1. amorphous In-Ga oxide (In:Ga = 3:1), In atom (bonded to 6 O; 3.96 Å from the defect) at interstitial H (charge +1; as a hydroxyl; nearest metals In at 2.5 Å, In at 2.7 Å, In at 2.9 Å, In at 3.0 Å and In at 3.1 Å): r2SCAN (remark: such values missed their lab check, which had only other elements; a learned potential made the glass) ¹¹⁵In quadrupolar coupling constant C_Q -143 MHz, electric field gradient asymmetry parameter 0.86
2. amorphous In-Ga-Zn oxide (In:Ga:Zn = 4:1:1), In atom (bonded to 6 O; 2.46 Å from the defect) at interstitial H (charge -1; as a hydroxyl; nearest metals In at 2.5 Å, In at 2.5 Å, Zn at 2.5 Å, In at 2.8 Å and In at 3.0 Å): HSE06 on r2SCAN geometries (remark: such values missed their lab check, which had only other elements; a learned potential made the glass; metals trap two of the electrons, and in HSE06 such forms are almost never as stable as charge +1; includes a lasting rearrangement of the glass; the sign means little, as η is near 1) ¹¹⁵In quadrupolar coupling constant C_Q -187 MHz
3. In$_2$O$_3$ in the amorphous phase, In atom (bonded to 6 O at 2.09 to 2.36 Å) (the higher in coupling of 2 such), defect-free, quenched sample 5: r2SCAN with semicore states (remark: such values missed their lab check, which had only other elements; a learned potential made the glass) ¹¹⁵In quadrupolar coupling constant C_Q 190 MHz
4. amorphous phase of In-Ga-Zn-O with 5:1:6 cation stoichiometry, In atom (bonded to 5 O; to 4 O without the defect; 2.86 Å from the defect) at an O vacancy holding two H (charge 0; as one H on metal and a hydroxyl; the missing O was bonded to 2 In and 1 Ga; nearest metals Ga at 1.9 Å, In at 2.3 Å, In at 2.5 Å, Zn at 3.2 Å and Zn at 3.8 Å): LAK on r2SCAN geometries (remark: such values missed their lab check, which had only other elements; a learned potential made the glass; it may ionize in a larger cell) ¹¹⁵In quadrupolar coupling constant C_Q 155 MHz
5. amorphous In-Zn oxide (In:Zn = 5:1), In atom (bonded to 5 O at 2.07 to 2.26 Å), defect-free, quenched sample 3: r2SCAN with semicore states (remark: such values missed their lab check, which had only other elements; a learned potential made the glass) ¹¹⁵In quadrupolar coupling constant C_Q 198 MHz
6. amorphous In-Ga oxide (In:Ga = 2:1), In atom (bonded to 6 O at 2.11 to 2.32 Å), defect-free, quenched sample 4: LAK on r2SCAN geometries (remark: such values missed their lab check, which had only other elements; a learned potential made the glass) ¹¹⁵In quadrupolar coupling constant C_Q 201 MHz
7. amorphous phase of In-Ga-Zn-O with 3:2:1 cation stoichiometry, In atom (bonded to 5 O at 2.07 to 2.24 Å), defect-free, quenched sample 7: r2SCAN with semicore states (remark: such values missed their lab check, which had only other elements; a learned potential made the glass) ¹¹⁵In quadrupolar coupling constant C_Q 377 MHz
8. amorphous phase of In-Ga-Zn-O with 2:1:3 cation stoichiometry, In atom (bonded to 6 O at 2.12 to 2.30 Å) (the higher in coupling of 2 such), defect-free, quenched sample 3: LAK on r2SCAN geometries (remark: such values missed their lab check, which had only other elements; a learned potential made the glass) ¹¹⁵In quadrupolar coupling constant C_Q 220 MHz
9. amorphous In-Ga oxide (In:Ga = 1:1), In atom (bonded to 4 O and 1 H; to 5 O without the defect; 1.89 Å from the defect) at an O vacancy holding one H (charge +1; as H on metal; the missing O was bonded to 1 In and 2 Ga; nearest metals Ga at 1.6 Å, In at 2.2 Å, Ga at 2.8 Å, In at 3.4 Å and Ga at 3.6 Å): LAK on r2SCAN geometries (remark: such values missed their lab check, which had only other elements; a learned potential made the glass; includes a lasting rearrangement of the glass; the sign means little, as η is near 1) ¹¹⁵In quadrupolar coupling constant C_Q 249 MHz
10. amorphous In-Ga-Zn oxide (In:Ga:Zn = 3:1:1), In atom (bonded to 6 O; 3.42 Å from the defect) at an O vacancy (charge +2; the missing O was bonded to 1 In and 2 Ga; nearest metals Ga at 2.1 Å, Ga at 2.2 Å, In at 2.8 Å, In at 3.4 Å and In at 3.5 Å): r2SCAN (remark: such values missed their lab check, which had only other elements; a learned potential made the glass) ¹¹⁵In quadrupolar coupling constant C_Q -298 MHz, electric field gradient asymmetry parameter 0.31
11. amorphous In-Zn-O with In:Zn = 1:1, In atom (bonded to 6 O; 3.99 Å from the defect) at an O vacancy (charge 0; the missing O was bonded to 1 In and 2 Zn; nearest metals Zn at 1.4 Å, Zn at 1.7 Å, In at 1.9 Å, Zn at 3.4 Å and Zn at 3.5 Å): r2SCAN (remark: such values missed their lab check, which had only other elements; a learned potential made the glass; the sign means little, as η is near 1) ¹¹⁵In quadrupolar coupling constant C_Q 159 MHz, electric field gradient asymmetry parameter 0.95
12. amorphous phase of In-Ga-Zn-O with 1:4:1 cation stoichiometry, In atom (bonded to 5 O; to 6 O without the defect; 2.72 Å from the defect) at an O vacancy holding two H (charge +2; as one H on metal and a hydroxyl; the missing O was bonded to 1 In, 1 Ga and 1 Zn; nearest metals Ga at 2.1 Å, Zn at 2.2 Å, In at 2.7 Å, Ga at 2.8 Å and Zn at 3.1 Å): LAK on r2SCAN geometries (remark: such values missed their lab check, which had only other elements; a learned potential made the glass) ¹¹⁵In quadrupolar coupling constant C_Q 201 MHz